Crystal; System; Method; Remark; Result
a-SiO₂ with a Si-CH₃ coverage of 4.1 nm⁻²; reaction C-H* + RuO4 → C-(RuO4·H)*, 1.45 nm² surface unit cell; ωB97M-V//r2SCAN+rVV10; "r2SCAN+rVV10 missed its lab check on barriers; a lower, reacted state exists; may include the release of crowding strain; one patch of a glass that a learned potential made; the slab may have a lower form"; activation energy Ea referenced to the adsorbed state 1.36 eV
non-crystalline HfO₂ with 6.7 surface OH groups per square nanometer; reaction HfCl4 → HfCl3* + Cl*, 1.19 nm² surface unit cell; r2SCAN+rVV10; "this method missed its lab check on barriers; one patch of a glass that a learned potential made"; "activation energy Ea referenced to the adsorbed state 0.57 eV; transition-state energy relative to the separated reactants -2.27 eV"
Si(111) terminated by one H atom per outermost Si atom; reaction Si-H* + SiMe3(NMe2) → Si-SiMe3* + HNMe2 (ligand exchange on a hydrogen-ended surface), surface cell area 1.15 nm²; RPBE//r2SCAN+rVV10; not checked against measurements; "Ea (relative to the adsorbed state) 1.97 eV; transition-state energy relative to the separated reactants 2.21 eV; reverse activation barrier measured from the adsorbed final state 1.56 eV; overall energy barrier including desorption (largest rise from any state to a later one) 2.21 eV"
pristine α-Al₂O₃(0001); reaction SiMe3(NMe2) → SiMe3* + NMe2* (dissociative adsorption), surface cell area 1.37 nm²; HSE06-D3(BJ)//r2SCAN+rVV10; r2SCAN+rVV10 missed its lab check on barriers; "Ea (relative to the adsorbed state) 1.79 eV; transition-state energy relative to the separated reactants -0.75 eV; activation energy of the reverse reaction 0.76 eV"
otherwise hydrogen-terminated Si(001) 2x1 surface; reaction GeCl4(g) → GeCl3* + Cl* (dissociative adsorption) at neighbouring atoms of two dimers in one row (bare Ge and bare Ge), surface cell area 2.36 nm²; RPBE//r2SCAN+rVV10; "r2SCAN+rVV10 missed its lab check on barriers; a lower path may exist"; "Ea (relative to the adsorbed state) 0.39 eV; transition-state energy relative to the separated reactants 0.61 eV; activation energy of the reverse reaction 2.31 eV; overall barrier height, largest energy difference between any state and a later, higher one 0.61 eV"
clean Mo(110) surface; reaction EtI → I* + C2H5* (EtI = iodoethane), 1.12 nm² surface unit cell; RPBE//r2SCAN+rVV10; "r2SCAN+rVV10 missed its lab check on barriers; a lower path may exist"; "activation energy Ea referenced to the adsorbed state 0.12 eV; transition-state energy relative to the separated reactants -0.43 eV"
TiN(100) (clean surface); "reaction Zr(NMe2)4 → C8H23N4Zr* + H* (by C-H scission, on the surface's metal atoms; Zr(NMe2)4 = tetrakis(dimethylamido)zirconium), 1.16 nm² surface unit cell"; RPBE//r2SCAN+rVV10; "r2SCAN+rVV10 missed its lab check on barriers; crowded by its periodic images"; "activation energy Ea referenced to the adsorbed state 1.11 eV; transition-state energy relative to the separated reactants 1.69 eV"
otherwise hydrogen-terminated Ge(001) 2x1 surface; reaction Si4H10(g) → Si2H5* + Si2H5* (dissociative adsorption) at the two atoms of one dimer (bare Ge and bare Ge), surface cell area 2.56 nm²; RPBE//r2SCAN+rVV10; r2SCAN+rVV10 missed its lab check on barriers; "Ea (relative to the adsorbed state) 0.77 eV; transition-state energy relative to the separated reactants 1.06 eV; activation energy of the reverse reaction 1.97 eV; overall barrier height, largest energy difference between any state and a later, higher one 1.06 eV"